1. BHOH(ads) → BOH(ads) + H(ads) on the W(110) surface: harmonic transition-state theory on r2SCAN+rVV10//rev-vdW-DF2 (remark: the same calculation in rev-vdW-DF2 missed its lab check on barriers) log10 of the forward rate constant in s⁻¹ (200 °C) 12.4, log10 of the forward rate constant in s⁻¹ (300 °C) 12.5, log10 of the forward rate constant in s⁻¹ (400 °C) 12.7, log10 of the backward rate constant in s⁻¹ (300 °C, per site at unit coverages) 9.4
2. (Sc, Sb) co-doped rutile TiO2 with 4 Sc and 4 Sb on Ti sites in 8 formula units, lowest arrangement found, stress-free, space group Cmmm, the ideal rutile cell's axes a ≤ b: r2SCAN+rVV10 (remark: this method missed its lab check; undoped rutile TiO2 comes out much too soft) soft-mode frequency along a 255 cm-1, soft-mode frequency along b 255 cm-1, soft-mode frequency along c 399 cm-1, soft-mode share of the ionic permittivity along a 0.41, soft-mode share of the ionic permittivity along b 0.41, soft-mode share of the ionic permittivity along c 0.95